Computed values

[HISS] In3AlO6 (P-6m2), (11-20) surface, 6.8 Å film: ionization potential = 7.50 eV
[r2SCAN] monoclinic Cd₂PbSe₃ (C2/c, monoclinic), (0 1 0) surface, d_slab = 6.2 Å: ionization potential = 4.65 eV
[MS-B86bl] orthorhombic I₅Na₄Tl (Immm, orthorhombic), (0 1 0) surface, d_slab = 9.9 Å: ionization potential = 5.60 eV
[WC] triclinic H₂InO₅P (P1̄, triclinic), (0 0 1) surface, d_slab = 13.0 Å: ionization potential = 7.17 eV
[PBEsol] orthorhombic AuBaScTe₃ (Cmcm, orthorhombic), (1 1 0) surface, d_slab = 8.3 Å: ionization potential = 4.35 eV
[LDA] PdPS (P213), (001) surface, 11.6 Å film: ionization potential = 5.36 eV
[HSE06] CoCl3 (C2/m), sheet, 2 layers: ionization potential = 8.30 eV
[r2SCAN] hexagonal WN₂ (tungsten dinitride) (P6₄22, hexagonal), (101̄1) surface, d_slab = 7.9 Å: ionization potential = 5.71 eV